Formula	System	Method	Remark	Harm. freq. [cm-1]
clean (2 × 1) Si(001) surface	band of the bend of SiH bonded to two Cl and Si (the higher in wavenumber of 2 such; one mode per cell) at the reacting site after the step SiH2Cl2(g) → SiHCl2* + H* (at the two atoms of one dimer (bare Si and bare Si)), cell area 2.4 nm²	rev-vdW-DF2	the product may have lower forms	745